Calculated properties

## monoclinic BiAsTe3 in P21/m, monoclinic
MS-B86bl results
calculated minimum vertical band gap: 0.724 eV